When Y4PdGa3 (Imm2) is calculated with HISS, the average DOS within approximately ±0.2 eV of the Fermi level is 0.459 states/eV per atom.